DFT results

ordered CdS0.5Se0.5 (R3m, #160), R3m-ordered, unlike-pair fraction 50%; Stillinger-Weber (force field); average volume per atom: 26 Å3/atom
AlGaInSb3 (Imm2, #44); PBE+D3 (remark: doubtful: the gap is so narrow that the bands may be crossed or inverted); calculated band-gap energy: 0.1 eV
ordered Mg0.75Zn0.25O (C2/m, #12), (001)-plane biaxial strain: +1.5%, cell clamped out of plane; PBE; energy difference ΔE with respect to the unstrained lattice: 4.545 meV per atom; average in-plane normal stress (+ tensile, − compressive): 5.175 GPa
AlN4Sc2Y (Cm, #8), (100) plane strained biaxially by +1.5%; PBEsol; calculated min. direct gap: 1.233 eV
AgCl2Li (Pmn2_1, #31); r2SCAN; average electron effective mass: 0.44 m_e
In2MnRh (Fm-3m, #225), at p = 3 GPa; r2SCAN; average DOS within approximately ±0.2 eV of the Fermi level: 0.341 states/eV per atom; mean Fermi speed: 6.957 10⁵ m/s; spin polarization near E_F: -6.66 %; largest atomic spin magnetic moment: 3.973 Bohr magnetons
SSeTeZn3 (P3m1, #156), (0001) plane strained biaxially by -1.5%; PBE (remark: doubtful: the gap is so narrow that the bands may be inverted); direction-averaged hole mass m_h (harmonic mean): 0.200 m_e
ordered Cd0.1Zn0.9 (Amm2, #38); r2SCAN; a-axis length: 4.445 Å; lattice parameter b: 2.777 Å; unit cell dimension c: 24.24 Å; ρ_calc: 7.778 g/cm³; ⟨d_NN⟩: 2.708 Å; distance from zinc to the closest atom in its first coordination shell: 2.693 Å
ordered Ga0.5Al0.5N (R3m, #160), at p = 1.5 GPa; PBEsol; a-axis length: 3.130 Å; unit cell dimension c: 15.33 Å; ρ_calc: 4.777 g/cm³; ⟨d_NN⟩: 1.900 Å; mean distance d_avg of the 4 nearest atoms from the Ga site: 1.936 Å
Al2Ga2InSb6Y (Cm, #8); LDA; average electron effective mass: 0.07 m_e
Mg2O4Zr (Fd-3m, #227); MACE-MPA-0 (machine-learned potential); minimum optical phonon frequency ω_min at the Γ point (imaginary modes negative): 135.8 1/cm
MgCdCu2O4 (P4mm), at 2.5 GPa; LAK; average DOS within approximately ±0.2 eV of the Fermi level: 0.225 states/eV per atom
Ca3O4Zn (Pm-3m, #221); MACE-MPA-0 (machine-learned potential); minimum optical phonon frequency ω_min at the Γ point (imaginary modes negative): -136.0 1/cm
ordered Hf0.5Zr0.5O2 (P-4m2, #115), +3% uniaxial deformation along [001]; PET-OMAD-S (machine-learned potential); energy difference ΔE with respect to the unstrained lattice: 8.025 meV per atom; uniaxial stress (+ tensile, − compressive): 7.403 GPa
GaInN3Sc (C2/c, #15); PET-OMat-S (machine-learned potential); average volume per atom: 12 Å3/atom
TaHfC2 (C2/m); PET-MAD-S 1.6 (machine-learned potential); heat of formation: -0.9 eV per atom